Task: estimate the DFT-r2SCAN result for ordered MnSb0.25As0.75 in No. 187.
Answer: calculated bandgap energy 0.00 eV

Q: What does r2SCAN+rVV10 give for NaSmSe2 (sodium samarium selenide) in No. 166?
A: The crystal density is 5.26 g/cm3 and the E_hull (compound itself excluded from the hull) is -115 meV atom⁻¹.

Task: estimate the r2SCAN+rVV10 result for K3GaTe3 (potassium gallium telluride) in No. 14.
Answer: calculated lowest direct bandgap 1.88 eV

Task: estimate the r2SCAN+rVV10 result for MnCr2O8 in C2/m.
Answer: formation energy per atom -1.77 eV atom⁻¹

Q: What does DFT-HSE06 give for BaMgP2O7 (barium magnesium diphosphate) in No. 14?
A: The calculated lowest direct bandgap is 7.29 eV and the calculated E_gap with SO coupling is 7.29 eV.

Q: What does r2SCANh give for Zn16ZrTi7O32 in C2?
A: The volume per atom is 10.8 Å^3/atom.

Task: estimate the the study of doping limits (r2SCAN+rVV10, against HSE06's band edges) result for Na2TeO4 (sodium tellurate(VI)) in No. 60.
Answer: n-type pinning energy below the CBM 0.40 eV

Q: What does DFT-r2SCAN give for NaCdAsO4 in Pnma?
A: The shear modulus of elasticity is 33 GPa and the E is 88 GPa.

Task: estimate the DFT-HSE06 result for CaSb2F8 in No. 12.
Answer: calculated bandgap energy 5.82 eV

Task: estimate the r2SCAN+rVV10 result for CdPb2TeO6 in No. 14.
Answer: volume per atom 13.9 Å^3/atom

Q: What does r2SCAN+U give for In7SnV8O28 (indium tin vanadium oxide) in No. 5 (remark: the magnetic order is undecided)?
A: The largest atomic magnetic moment is 1.25 μB, the saturation magnetization is 0.02 T, the magnitude of the spin polarisation of the Fermi-level density of states is 100 % and the energy advantage of parallel spin alignment over the best alternative arrangement is -2 meV per magnetic atom.

Q: What does DFT-PBEsol give for CoSi4 (cobalt silicide) in No. 139?
A: The net magnetic moment μ is 0.00 μB per atom.